First-principles data

w-AlN, substitutional sodium on the aluminum site, charge +1, spin 3/2, about C3v symmetry, nucleus: Na with 4 N at 2.19 to 2.22 Å, part of the defect, 2.19 Å from the atom with the most spin | HSE (remark: the isotropic part lacks core polarization) | principal component of the sodium-23 hyperfine interaction closest to zero -17.6 MHz | ²³Na A-tensor eigenvalue with the second-largest absolute value -17.6 MHz | ²³Na HFC principal value Ai (largest in magnitude) -25.3 MHz
MgO (Fm-3m), Na on Mg's site, charge 0, spin 1/2, about Cs symmetry, nucleus: Na with 6 O at 2.17 to 2.23 Å, part of the defect, 2.23 Å from the atom with the most spin | HSE (remark: HSE06, which gave the structure, may spread the hole too far; its structure isn't quite that of the measured centre; the isotropic part lacks core polarization) | principal component of the sodium-23 hyperfine interaction closest to zero -10.4 MHz | ²³Na A-tensor eigenvalue with the second-largest absolute value -20.7 MHz | ²³Na HFC principal value Ai (largest in magnitude) -20.7 MHz